Calculated properties

Task: estimate the r2SCAN meta-GGA result for AlAuOSe (Cmme).
Answer: enthalpy of formation -1.04 eV per atom

Q: What does DFT-LDA give for Al₃As₂Sb (Imm2) (remark: doubtful: it includes the strain energy of another functional's geometry)?
A: The enthalpy of formation is -0.34 eV per atom.

Q: What does HSE06 hybrid DFT give for La₃As₂Bi (P3̄m1)?
A: The enthalpy of formation is -1.63 eV per atom.

Task: estimate the r2SCAN meta-GGA result for CsRb₄ICl₄ (Imm2).
Answer: enthalpy of formation -2.14 eV per atom

Q: What does r2SCAN+rVV10 give for RuCuAl₂ (Cmmm)?
A: The enthalpy of formation is -0.56 eV per atom.

Q: What does r2SCAN meta-GGA give for Mg₂Cu₃As (R3̄m)?
A: The enthalpy of formation is -0.17 eV per atom.

Q: What does SevenNet-0 (machine-learned potential) give for FeNiZn₂ (P4/mmm) (remark: doubtful: it relaxed to a cell whose proportions differ from the given one's by over 8%)?
A: The enthalpy of formation is -0.08 eV per atom.

Task: estimate the HSE06 hybrid DFT result for Au₃AsSe₄ (I4̄2m).
Answer: enthalpy of formation 0.05 eV per atom

Task: estimate the rSCAN result for Al₅Sb₃Se₃ (Pmm2) (remark: doubtful: it includes the strain energy of another functional's geometry).
Answer: enthalpy of formation -0.57 eV per atom

Q: What does DFT-LDA give for LaIrAl₃ (I4mm)?
A: The enthalpy of formation is -0.68 eV per atom.

Task: estimate the PET-MAD-S 1.6 (machine-learned potential) result for Hf₂S (P3̄m1).
Answer: enthalpy of formation -1.17 eV per atom

Task: estimate the HSE06 hybrid DFT result for Ba3SnS4O (R3m).
Answer: enthalpy of formation -1.82 eV per atom

Task: estimate the DFT-LDA result for IrSbTe (Pca2₁) (remark: doubtful: it includes the strain energy of another functional's geometry).
Answer: enthalpy of formation -0.44 eV per atom

Q: What does optB88-vdW give for KAuSeS (Pmc2₁)?
A: The enthalpy of formation is -0.68 eV per atom.

Q: What does DFT-LDA give for BaPbHf2O6 (Cm) (remark: doubtful: it includes the strain energy of another functional's geometry)?
A: The enthalpy of formation is -3.26 eV per atom.

Task: estimate the MS-B86bl result for Ti₆In₂O (P4/mmm).
Answer: enthalpy of formation -0.70 eV per atom

Task: estimate the r2SCAN meta-GGA result for Cu₂AlInSe₄ (I4̄).
Answer: enthalpy of formation -0.65 eV per atom

Task: estimate the WC result for NaLaSn₂O₆ (R3).
Answer: enthalpy of formation -2.15 eV per atom

Q: What does DFT (PBEsol) give for MgFe₂SiP (I4mm)?
A: The enthalpy of formation is -0.54 eV per atom.

Task: estimate the HSE06 hybrid DFT result for LaPdBi₂ (P4/nmm).
Answer: enthalpy of formation -0.90 eV per atom

Task: estimate the r2SCAN+SOC result for YIrZn (Cmcm).
Answer: enthalpy of formation -0.73 eV per atom

Q: What does r2SCAN+SOC give for Sc₃Zn₂In (P4/mmm)?
A: The enthalpy of formation is -0.47 eV per atom.

Task: estimate the RPA@r2SCAN result for ZnNiO₂ (Pmmm) (remark: doubtful: it includes the strain energy of another functional's geometry).
Answer: enthalpy of formation -1.37 eV per atom

Task: estimate the HSE06 hybrid DFT result for La₂BiSb (P4/mmm).
Answer: enthalpy of formation -1.41 eV per atom

Task: estimate the r2SCAN meta-GGA result for MgLaCuP₂ (P3m1).
Answer: enthalpy of formation -1.06 eV per atom

Q: What does DFT (PBEsol) give for SrPtH2 (R-3m)?
A: The enthalpy of formation is -0.57 eV per atom.

Q: What does DFT (PBEsol) give for AgIn₂PSe₂ (I4̄m2)?
A: The enthalpy of formation is -0.31 eV per atom.

Q: What does DFT (PBEsol) give for Sn₃AsO₄F₃ (R3)?
A: The enthalpy of formation is -1.70 eV per atom.

Task: estimate the r2SCAN meta-GGA result for Pb₂SnZnSe₄ (Pm).
Answer: enthalpy of formation -0.55 eV per atom

Task: estimate the r2SCAN meta-GGA result for Ti₂NbNi (P4/mmm).
Answer: enthalpy of formation -0.16 eV per atom

Q: What does r2SCAN meta-GGA give for V3AlC2 (P63/mmc)?
A: The enthalpy of formation is -0.65 eV per atom.

Q: What does r2SCAN+rVV10 give for Ba2AgCuS4 (P4/mmm) (remark: doubtful: it includes the strain energy of another functional's geometry)?
A: The enthalpy of formation is -1.30 eV per atom.